At the HSE06+D3(BJ) level, I incorporated on the Se sublattice (site 5 of 6) in AlGa7Te2Se6 in P3m1, No. 156 (sublattice concentration 1/18) shows a theoretical HOMO-LUMO energy gap ΔEHL of 0.000 eV. At the GGA-PBEsol level, PdPt4Fe in P4/mmm, No. 123 shows a unit-cell parameter a of 2.723 Å, a unit cell dimension c of 11.65 Å, a calculated density of 18.12 g/cm³, an average nearest-neighbor distance ⟨dNN⟩ of 2.674 Å and a shortest interatomic distance d_min of 2.625 Å. According to r²SCAN, neutral Au on the Zr site in Au6ZrMg in C2/m, No. 12 (32-site supercell, all Δμ = 0 relative to the elemental phases) has a formation enthalpy of 2.22 eV. At the HSE06 level, Zn6HgCd3S10 in Pm, No. 6 shows a theoretical band gap Eg of 2.28 eV. At the HISS level, the (001) surface of MnCoPt2Ni2 in P2/m (6.3 Å film) shows a workfunction of 4.63 eV. According to LDA, NiGe2 in Fm-3m has a density of states within about 0.4 eV of the Fermi energy of 0.388 states/eV per atom. According to r²SCAN, a slab cut parallel to the (010) plane of Cs2HOCl (thickness ≈ 9 Å, indices referred to the ordered cell) has an electron affinity χ of 0.81 eV. According to MEAM (force field), the (10-11) facet of Cu6Pt in R-3m, No. 166 (film thickness 6.9 Å) has a specific surface energy of 1.24 J/m^2. At the optPBE-vdW level, a 2D sheet of TiHf2Te6 in C2/m, No. 12 (layer count 1) shows a workfunction of 4.97 eV. At the vdW-DF2 level, the (010) facet of Zn2CdTe3 in Imm2, No. 44 (film thickness 13.2 Å) (remark: doubtful: it includes the strain energy of another functional's geometry) shows a specific surface energy of 0.26 J/m^2. At the r²SCAN level, CoLaBC in Cc, No. 9 shows a formation energy of -0.31 eV atom⁻¹. At the r²SCAN level, the (010) facet of ordered W0.5Mo0.5 in Amm2, No. 38 (film thickness 8.9 Å) (remark: doubtful) shows a density of states within about 0.2 eV of the Fermi energy of 0.828 states/eV per atom. At the r2SCAN+SOC level, In substituting for Sn in Zr5ZnSn3 in P63/mcm (1 in 12) shows an energy of substitution of 0.73 eV. At the HSE06 level, the (001) facet of AuLa2 in Pnma, No. 62 (film thickness 14.1 Å) shows a workfunction of 2.46 eV. At the r²SCAN level, IrCo3Ti2 in R-3m, No. 166 shows an atomic volume of 12.8 Å³/atom. At the DD-RSH-CAM level, a neutral Br self-interstitial in rubidium hexabromotitanate(IV) in Fm-3m, No. 225 (36 atoms/cell) (remark: doubtful) shows a theoretical largest Eg near the Fermi energy of 2.026 eV, a theoretical HOMO-LUMO energy gap ΔEHL of 2.026 eV, a total spin magnetic moment of the cell of 1 μB and a largest on-site spin moment of 0.420 μB.